Calculated properties

| Crystal | Case | Functional | Remark | Result |
|---|---|---|---|---|
| a-InGaZnO (In:Ga:Zn = 2:1:3) | Zn atom (bonded to 4 O at 1.92 to 1.98 Å), quenched, defect-free, sample ID 2 | r2SCAN | such values missed their lab check; a learned potential made the glass | ⁶⁷Zn C_Q -11.4 MHz; quadrupole asymmetry parameter η 0.62 |
| a-InGaZnO (In:Ga:Zn = 3:1:2) | Zn atom (bonded to 4 O; to 5 O without the defect; 2.20 Å from the defect) at an O vacancy (charge +2; the missing O was bonded to 1 In and 3 Zn; nearest metals Zn at 2.2 Å, In at 2.3 Å, Zn at 2.5 Å, Zn at 2.5 Å and Zn at 3.4 Å) | HSE06 on r²SCAN geometries | such values missed their lab check; a learned potential made the glass | ⁶⁷Zn C_Q 25.7 MHz |
| low-density a-InGaZnO4 (ρ = 5.24 g/cm³) | Zn atom (bonded to 4 O; 2.57 Å from the defect) at interstitial H (charge +1; as a hydroxyl; nearest metals Zn at 2.5 Å, Zn at 2.6 Å, Zn at 2.6 Å, In at 2.7 Å and In at 3.2 Å) | HSE06 on r²SCAN geometries | such values missed their lab check; a learned potential made the glass; includes a lasting rearrangement of the glass | ⁶⁷Zn C_Q -23.1 MHz |
| a-InZnO (In:Zn = 1:3) | Zn atom (bonded to 4 O; 3.64 Å from the defect) at an O vacancy (charge +2; the missing O was bonded to 2 In and 2 Zn; nearest metals In at 1.6 Å, Zn at 2.8 Å, In at 2.8 Å, Zn at 3.2 Å and Zn at 3.2 Å) | LAK on r²SCAN geometries | such values missed their lab check; a learned potential made the glass; includes a lasting rearrangement of the glass | ⁶⁷Zn C_Q 22.0 MHz |